Computed values

DFT-LDA run on VWS3Se (space group P3m1), on the lattice of TaWS3Se finished: net moment = 0.00 μB per atom
DFT (PBEsol) run on monoclinic HfTi2VS8 (space group P2/m, #10) finished: net moment = 0.07 μB per atom
DFT (r2SCAN) run on Na7Co3V2O12 (space group C2) finished: net moment = 0.08 μB per atom
AM05 run on trigonal CrMnP2 (space group P-3m1, #164), lattice parameters set to CrMnAs2 values finished: net moment = 1.36 μB per atom
PBE+U run on beta-Mn2V2O7, +3% biaxial strain parallel to (100) finished: net moment = 0.91 μB per atom
PW91 run on monoclinic PtNi6 (space group C2/m, #12), ferromagnetic configuration finished: net moment = 0.58 μB per atom
PW91 run on orthorhombic TiV3O8 (space group Pmmm, #47) finished: net moment = 0.25 μB per atom
DFT (r2SCAN) run on FeZn (space group Pm-3m) finished: net moment = 1.35 μB per atom
DFT-LDA run on Fe4Ni (space group Fmmm) finished: net moment = 1.69 μB per atom [experimental value: Fe0.8Ni0.2 (alloy): saturation moment per atom = 2.22 μB]
DFT (PBEsol) run on tetragonal Fe2PtPd (space group P4/mmm, #123), ferromagnetic configuration finished: net moment = 1.61 μB per atom
vdW-DF-cx run on rhombohedral Fe4Mn (space group R-3m, #166), P = 4.5 GPa finished: net moment = 0.57 μB per atom
DFT (r2SCAN) run on tetragonal SrBaRu2O6 (space group P4/mmm, #123) (remark: doubtful) finished: net moment = 0.42 μB per atom
DFT (r2SCAN) run on hexagonal SrMnS3 (space group P6_3mc, #186) finished: net moment = 0.60 μB per atom
DFT (PBE) run on orthorhombic Nb2WCrN4 (space group Amm2, #38), -2% biaxial strain parallel to (001) finished: net moment = 0.18 μB per atom
hybrid DFT (HSE06) run on rutile VO2 (space group P4_2/mnm, #136), ferromagnetic configuration finished: net moment = 0.33 μB per atom
hybrid DFT (HSE06) run on LuVHg (space group Fmm2), -3% biaxial strain in the (010) plane finished: net moment = 0.00 μB per atom